Simulation summary

We ran r²SCAN+rVV10 on the H2 adsorption complex on clean Ni(111) (coverage 1.20 per nm², intact) (remark: this method missed its lab check; partly dissociated, with a bond stretched by over 18%; at best metastable, as a reacted form is lower in r2SCAN+rVV10) and found that its binding energy to the surface (negative if bound) is -0.34 eV.
We ran PBEsol on the band of the Mo-O stretch of O bonded to Mo (one mode per cell) at the reacting site after the step O-H* + MoO2Cl2 → O-MoO2Cl* + HCl on (001) facet of monoclinic HfO2 hydroxylated to 7.6 bridging OH sites per nm² (1.1 nm² cell) (remark: not checked against measurements; the product may have lower forms; rough, from few k-points) and found that its integrated IR absorption intensity per cell, summed over both in-plane polarisations is 56 km/mol.
We ran HSE06-D3(BJ)//r²SCAN+rVV10 on the reaction O-SiH(NMe2)2* + NH3 → O-SiH(NH2)(NMe2)* + HNMe2 (co-reactant's ligand exchange; following O-H* + SiH(NMe2)3 → O-SiH(NMe2)2* + HNMe2; the grafted Si is bonded to one O of the surface) on α-cristobalite SiO2(101) with single silanols (one OH per surface Si) at 4.9 per nm² (1.63 nm² cell) (remark: r2SCAN+rVV10 missed its lab check on barriers; a higher saddle may lie on the way; the saddle covers only a later part of the step; the saddle may be that of another motion) and found that its activation barrier, largest rise from a minimum to a saddle is 0.71 eV and its transition-state energy relative to the separated reactants is 0.01 eV.
We ran PBEsol on HSE06 geometries on a Mg dopant on an Al site complexed with an Y dopant on an Al site in alpha-alumina in R-3c (charge 0, spin 1/2, about C1 symmetry, nucleus: O with 2 Al at 1.85 to 1.92 Å, 1 Mg at 2.00 Å and 1 Y at 2.11 Å, 2.22 Å from the atom with the most spin) and found that its ¹⁷O Fermi contact term is -41.3 MHz, its A_dip(¹⁷O) (A∥ = A_iso + 2A_dip) is -44.0 MHz, its ¹⁷O quadrupole coupling constant is -4.02 MHz and its Voronoi spin population of the atom is 0.273 electrons.
We ran DD-RSH-CAM on a Ta interstitial defect in alpha-bismuth telluride (remark: a lower state may be missing; a charge may not be stable; this method missed its lab check on levels) and found that its zero-phonon transition energy for hole capture by the q = +2 defect is 0.45 eV, its structural relaxation energy after a defect of charge +2 captures a hole is 0.28 eV, its ⟨ħω⟩ (h⁺ capture, initial q = +2) is 7 meV, its lower bound on the Huang–Rhys factor S for hole capture in charge state +2 is 38.1 and its classical barrier for nonradiative hole capture in charge state +2 is 0.03 eV.
When an Al dopant on a La site complexed with a Zr dopant on a La site in A-type lanthanum oxide (charge -1, atom: Al with 4 O at 1.77 to 1.83 Å, 1 Zr at 3.17 Å and 2 La at 3.23 Å, part of the defect) is calculated with r²SCAN ΔSCF (remark: such values missed their lab check, which had only other elements), the Al 2p BE shift referenced to the aluminum-on-lanthanum defect with charge 0 is -0.24 eV, the Al 2p initial-state CLS vs. Al_La (q = 0) is -0.13 eV and the final-state component of the Al 2p CLS (vs. Al_La with q = 0) is -0.11 eV.
When a free-standing (210) slab of antipolar orthorhombic (Pbca) ZrO2 with 8 cation layers (indexed on a 10.1 × 5.3 × 5.1 Å cell, with 3 H2O taken up on each face per 74 Å² cell) is calculated with r²SCAN+rVV10 (remark: not checked against measurements), the average cation Bader charge in cation layer 1 from the surface (averaged over both surfaces) is 2.66 e, the average cation Bader charge in cation layer 2 from the surface (averaged over both surfaces) is 2.69 e, the average cation Bader charge in cation layer 3 from the surface (averaged over both surfaces) is 2.68 e and the average cation Bader charge in cation layer 4 from the surface (averaged over both surfaces) is 2.68 e.
We ran r²SCAN on an O atom (of a hydroxyl; neighbours Zn at 2.09 Å (which has 5 O), In at 2.21 Å (6 O), In at 2.39 Å (6 O); H at 0.972 Å; 0.97 Å from the defect) at interstitial H (charge -1; as a hydroxyl; nearest metals In at 2.5 Å, In at 2.6 Å, Zn at 2.6 Å, Zn at 2.7 Å and Zn at 2.7 Å) in amorphous oxide with a metal composition of In:Ga:Zn = 3:1:2 (remark: such values missed their lab check; a learned potential made the glass; metals trap two of the electrons, and in HSE06 such forms are almost never as stable as charge +1; includes a lasting rearrangement of the glass) and found that its nuclear quadrupole coupling constant C_Q of ¹⁷O is -5.56 MHz and its asymmetry parameter η of the electric field gradient tensor is 0.80.
When monoclinic (P21/c) HfO2 where La occupies 6.25% of the cation sites and H occupies 3.12% of the anion sites (stress-free, one quasi-random Hf30La2O62H2 cell) is calculated with HSE06 (remark: not checked against measurements), the calculated bandgap energy (counting any defect levels) is 5.8 eV.
We ran r²SCAN+rVV10 with HSE06 band edges on a C interstitial defect in aluminum antimonide in F-43m (remark: a lower state may be missing; a charge may not be stable; unreliable, as a larger cell changes the relaxation energy greatly) and found that its structural relaxation energy after a defect of charge -1 captures a hole is 0.35 eV.
We ran PBEsol on the band of the antisymmetric Ru-N stretch of N bonded to C and three Ru (2 modes per cell) at the reacting site after the step NMe2* → NMe* + CH3* (earlier: NMe2 is adsorbed alone) on bare Ru(0001) (1.0 nm² cell) (remark: such values missed their lab check in r2SCAN+rVV10; the product may have lower forms) and found that its harmonic freq. (intensity-weighted avg.) is 473 cm^-1.
When 5-atom Mn nucleus on a Pt(111) substrate (lowest heaped or upright form) is calculated with r²SCAN+rVV10, the minimum Mn–Mn distance within the cluster is 2.56 angstrom, the d_min(Pt_surf) is 2.48 angstrom, the Bader net charge on the supported cluster (positive = electron-deficient) is 2.69 e, the net Hirshfeld spin moment of the cluster is 5.1 μ_B and the cluster/support interaction energy with the isolated cluster kept at its adsorbed geometry (positive for attraction) is 13.79 eV.
We ran RPBE//r²SCAN+rVV10 on the removal of one surface atom as GeH2(g) on asymmetric-dimer Si0.5Ge0.5(100)-p(2×2) dosed from the pristine state to 9.8 adsorbed H per nm² (1.23 nm² cell) (remark: not checked against measurements; a rebuilt layer, which a real surface needn't reach; an upper bound; one random arrangement of the alloy) and found that its energy cost of removal at the easiest site found, with any ligands abstracted from the surface is 2.73 eV.
When the band of the bend of SiH bonded to three Si (6 modes per cell) beside the reacting site before the step SiHCl3(g) → SiHCl2* + Cl* (at two bonded surface atoms (bare Si and bare Si)) on H-terminated Si(110) (apart from the reaction site) (1.3 nm² cell) is calculated with PBEsol (remark: not checked against measurements; rough, from few k-points), the integrated IR absorption intensity per cell, summed over both in-plane polarisations is 1600 km/mol.
When an Al dopant on a Ga site complexed with a Li dopant on a Ga site in beta-gallium oxide in C2/m (charge 0, spin 1, on the Ga site with 4 O at a mean 1.84 Å and the Ga site with 6 O at a mean 2.00 Å, about C1 symmetry, nucleus: Ga with 4 O at 1.81 to 1.90 Å, 4.69 Å from the atom with the most spin) is calculated with DD-PBE0 on HSE06 geometries, the ⁶⁹Ga quadrupole coupling constant is -23.8 MHz and the Voronoi spin population of the atom is -0.007 electrons.
When the overall reaction 5 TiF4(g) + 13 SiH3N(CH3)2(g) → Ti5Si3(s) + 13 CH3NCH2(g) + 10 SiF2(g) + 26 H2(g) is calculated with RPBE//rev-vdW-DF2 (remark: this method missed its lab check, putting depositions too far uphill), the electronic energy change of the reaction, ΔE is 28.98 eV, the Gibbs free energy of reaction at 200 °C and 1 bar partial pressure of each gas is 6.31 eV, the Gibbs free energy of reaction at 300 °C and 1 bar partial pressure of each gas is 2.32 eV and the Gibbs free energy of reaction at 400 °C and 1 bar partial pressure of each gas is -1.73 eV.
We ran r²SCAN on Li on Ga's site next to Sc on Ga's site in wurtzite GaN in P63mc (charge -2) (remark: such values missed their lab check) and found that its initial-state N 1s BE shift vs. pristine bulk (one atom, 1.3 Å from defect center) is -2.22 eV, its initial-state N 1s BE shift vs. pristine bulk (one atom, 2.1 Å from defect center) is -1.63 eV, its initial-state EB(defective) − EB(pristine) for N 1s, averaged over 2 atoms 2.7 Å from the defect center is -1.23 eV, its initial-state EB(defective) − EB(pristine) for N 1s, averaged over 2 atoms 3.1 Å from the defect center is -1.82 eV and its initial-state N 1s BE shift vs. pristine bulk (one atom, 3.5 Å from defect center) is -1.04 eV.
We ran transition-state theory with Eckart tunneling on PW6B95-D3(BJ)//ωB97X-D3(BJ) on the gas-phase protolysis TaH3Cp2 + PH3 → TaH2(PH2)Cp2 + H2 (remark: the same calculation in ωB97M-V missed its lab check on rates) and found that its log₁₀ of the rate coefficient in cm³ molecule⁻¹ s⁻¹ at 100 °C in the high-pressure limit is -35.1, its log₁₀ of the rate coefficient in cm³ molecule⁻¹ s⁻¹ at 200 °C in the high-pressure limit is -30.4, its log₁₀ of the rate coefficient in cm³ molecule⁻¹ s⁻¹ at 300 °C in the high-pressure limit is -27.3 and its log₁₀ of the rate coefficient in cm³ molecule⁻¹ s⁻¹ at 400 °C in the high-pressure limit is -25.1.
When I elimination from SiIN(C(CH3)(NCH(CH3)2))(CH(CH3)2)* on Ni/Si-terminated NiSi(010), lattice axes ordered b < a < c, yielding SiN(C(CH3)(NCH(CH3)2))(CH(CH3)2)* + I* is calculated with rev-vdW-DF2 (remark: this method missed its lab check), the activation barrier relative to the adsorbed reactant is 0.12 eV.
We ran CCSD(T)//ωB97X-D3(BJ) on the gas-phase ion-pair formation e⁻ + Ta(OEt)2 → Ta(OEt)⁺ + OEt⁻ + e⁻ (remark: not checked against measurements; a ground state's spin is unsure) and found that its thermochemical onset at 0 K is 10.36 eV.
When a Ga atom (neighbours O at 1.84, 1.85 and 1.86 Å; H at 1.58 Å; nearest metal Ga at 3.00 Å; 1.58 Å from the defect) at interstitial H (charge -1; as H on metal; nearest metals Ga at 1.6 Å, Zn at 1.9 Å, Ga at 3.0 Å, Ga at 3.2 Å and Ga at 3.2 Å) in non-crystalline Ga-Zn oxide of metal composition Ga:Zn = 5:1 is calculated with r²SCAN (remark: not checked against measurements; a learned potential made the glass; usually not the lowest form at this charge; without the cell's charged background, about 0.2 eV higher per unit of positive charge; with the core hole its sign may differ), the initial-state Ga 1s core-level binding energy shift relative to the Ga average in the defect-free film is 0.42 eV and the Ga 1s binding energy shift in the initial-state approximation, relative to the same atom without the defect is 0.09 eV.
When polar orthorhombic Hf0.5Zr0.5O2 (space group Pca2_1) with 12.5% of the cations replaced by Al and 6.25% by W (stress-free, one quasi-random Hf13Zr13Al4W2O64 cell, uniform polarization reversal with the polar and spacer layers swapping roles) is calculated with PBEsol (remark: the same calculation in r2SCAN+rVV10 missed its lab check; another path to the same state is lower; real films switch at far lower fields), the Ec,int from the path's maximum slope, forward direction is 4.8 MV/cm and the backward-switching intrinsic Ec, from the steepest gradient of the energy–polarization path is 7.8 MV/cm.
When cyclo-CH(O)CHCHCHCHCH adsorbed on Rh(100) is calculated with rev-vdW-DF2, the net QTAIM charge on the adsorbate is -0.65 e, the work function shift on adsorption at 1 adsorbate per 1.16 nm² is -0.77 eV and the highest unscaled harmonic adsorbate frequency ω_max is 3089 cm^-1.
When an atomic N adsorbate on the (100)-oriented surface of titanium nitride in Fm-3m (unreconstructed, with the step along [010], on the vicinal (501) surface with terraces 10.5 Å wide, one N per 8.4 Å of step, with N at the step, bonded to 1 N of the step's foot, 1 Ti of the step's foot and 1 Ti of the terrace) is calculated with PBEsol (remark: not checked against measurements; on a coarse k-mesh; may be a saddle), the relative energy ΔE with respect to the preferred site at the step is 1.60 eV.
We ran LAK on r²SCAN geometries on ZnSe:Li (F-43m, [Li] = 1.4×10²¹ cm⁻³, 6.25% of the Zn sublattice) (periodic array of neutral dopants, at the undoped r2SCAN lattice, no spin-orbit coupling) (remark: the same calculation in HSE06 missed its lab check) and found that its calculated band-gap change ΔEg for jellium hole doping of the pure host to the same carrier concentration is 0.025 eV, its blue shift of the absorption edge of the undoped host at the same hole concentration in jellium is 0.437 eV, its Drude effective mass of the pure host with as many valence-band holes on a homogeneous negative background is 0.747 m₀ and its ħω_p (unscreened, undoped host with jellium background, equal hole density) is 1.59 eV.
We ran r²SCAN+rVV10 on an N atom (bonded to 2 C and Sn, and to Cu of the surface; one of 2 alike) of intact adsorbed Sn(NMe2)4 on Cu(111) (clean surface) (coverage 0.67 per nm²) (remark: partly dissociated, with a bond stretched by over 18%; at best metastable, as a reacted form is lower) and found that its N–C bond length is 1.46 angstrom, its N–Sn bond length is 2.39 angstrom, its bond length between adsorbate N and surface Cu is 2.01 angstrom and its height relative to the topmost heavy atom of the surface before adsorption is 2.2 angstrom.
When N2H4* → 2 NH2* on Cp-precovered Ir(111) (1.9 Cp/nm²) (1.61 nm² cell) is calculated with RPBE//rev-vdW-DF2 (remark: the layer has a lower arrangement that the search missed; any barrier to entering the layer is left out), the saddle-point energy with respect to the gaseous reactant is 0.11 eV.
We ran LAK on r²SCAN+rVV10 geometries on 2H-WSe2 (P63/mmc) with a substitutional Ge_Se density of 6.7×10²⁰ cm⁻³ (2.08% of the Se sublattice) (bulk layered crystal, periodic array of neutral dopants, at the undoped r2SCAN+rVV10 lattice, no spin-orbit coupling) (remark: not checked against measurements; the valence band edge is ill-defined) and found that its calculated mean energy of the Ge p level in the gap above the valence band edge is 0.43 eV, its calculated minimum energy of the Ge p in-gap band above the VBM is 0.37 eV, its calculated top of the in-gap Ge p band, measured from the valence band maximum is 0.55 eV, its in-gap Ge p-level filling is 0.0 % and its Ge localization of the in-gap Ge-p level is 31 %.
When the band of the torsion of OH bonded to Ga (one mode per cell) at the reacting site before the step O-H* + SiH3(NiPr2) → O-SiH3* + HNiPr2 on InGaZnO4 (amorphous, surface OH: 6.9 nm⁻²) (1.2 nm² cell) is calculated with r²SCAN+rVV10 (remark: not checked against measurements; one small patch, and a learned potential made the glass), the IR intensity per cell with the field normal to the surface is 22 km/mol.